Computed values

| compound | space group | theory | calculated least direct gap with spin-orbit coupling [eV] |
|---|---|---|---|
| monoclinic Rb2WO2F4 | C2/m | r²SCAN | 2.86 |